Within r2SCAN meta-GGA, MgCd3Te4 (#38) is found to have a band edge's slope at 300 K (valence edge at a fixed lattice) of 0.21 meV/K, a band edge's zero point shift (valence edge at a fixed lattice) of 27 meV and a band edge's shift at 300 K (valence edge at a fixed lattice) of 77 meV. Within r2SCAN meta-GGA, InGa3N4 (#8) is found to have a band edge's slope at 300 K (conduction edge at a fixed lattice) of -0.12 meV/K, a band edge's zero point shift (conduction edge at a fixed lattice) of -63 meV and a band edge's shift at 300 K (conduction edge at a fixed lattice) of -83 meV.